Computed values

| Formula | Case | Method | Be-S bond distance at the defect in the 64-site cell with one k-point [Å] |
|---|---|---|---|
| zinc-blende gallium(III) arsenide | Be_Ga–S_As complex, defect charge 0, point group C3v | HSE06 at r²SCAN's lattice | 2.288 |